Computed values

amorphous Ga-Zn-O with Ga:Zn = 2:1, Zn atom (bonded to 4 O; 2.57 Å from the defect) at interstitial H (charge -1; as a hydroxyl; nearest metals Ga at 2.4 Å, Zn at 2.6 Å, Zn at 2.7 Å, Zn at 3.1 Å and Ga at 3.2 Å) by r2SCAN (remark: such values missed their lab check; a learned potential made the glass; metals trap two of the electrons) → quadrupole coupling C_Q of ⁶⁷Zn 18.7 MHz, field-gradient asymmetry η 0.79
pristine copper (111) substrate, F atom (bonded to C; one of 2 alike) of intact adsorbed CF2, surface coverage 1.14 nm⁻² by RPBE ΔSCF on r2SCAN+rVV10 geometries (remark: not checked against measurements) → core-level F 1s binding-energy shift (relative to F bonded to C in gaseous CF2, after adding the adsorbate-free surface's work function) -4.84 eV
Si atom replacing Mo at the coincident-lattice interface between tetragonal MoSi2(110) and the (001) face of TiN, antisite areal density 1/1.06 nm⁻², 6:12 coincidence-site supercell, twisted by 1.7°, with 2.7% and -3.8% strain on TiN by r2SCAN (remark: not checked against measurements; an idealized interface, with no sites tried inside the TiN) → free-surface segregation energy from a substitutional site in bulk MoSi2 (negative if bound) (antisite atom on the MoSi2 fracture surface) -4.44 eV
diffusion of the interstitial C along the coincidence interface of Al3Sc(111) with N-terminated wurtzite AlN(000-1), 4:13 surface unit cells, twist angle 13.9°, in-plane strain in AlN of 3.2% and 3.2% by RPBE (remark: the same calculation in r2SCAN missed its lab check; an idealized interface) → migration barrier (along [10-1]) 1.37 eV, migration barrier (along [-12-1]) 1.37 eV, migration barrier in the easiest direction minus the bulk's -0.38 eV, migration barrier in the easiest direction minus the bulk's, plus the segregation energy -1.47 eV